Computed values

Crystal & Space group & Functional & Result \\
\hline
Sc2Ni3Ge4 & Cmce & r2SCAN meta-GGA & 400–700 nm absorption cross section per volume of a sphere in water in the small-particle limit 15 μm²/μm³; 700–1350 nm absorption cross section per volume of a sphere in water in the small-particle limit 5.1 μm²/μm³ \\
Ce2InGe2 & P4/mbm & r2SCAN meta-GGA & plasma energy 2.00 eV; RMS Fermi velocity 2.57 ×10⁵ m/s; ρ0λ product 35.4 ×10⁻¹⁶ Ω m²; ωp,min 1.37 eV; plasma frequency along the direction where it is highest 2.88 eV; product of resistivity and electron mean free path along the most favourable axis 18.8 ×10⁻¹⁶ Ω m² \\
trigonal CsTl2Sb2Cl9 & P-3m1, no. 164 & r2SCAN+rVV10 & hole effective mass in the ab plane 1.2 m_0; m*h,∥c 0.39 m_0 \\
triclinic C24H37AuCl4O10 & P-1, no. 2 & HSE06 hybrid DFT & calculated minimum direct energy gap 1.28 eV; calculated band gap including spin-orbit coupling 1.24 eV; calculated direct gap Eg,dir with spin-orbit coupling included 1.34 eV \\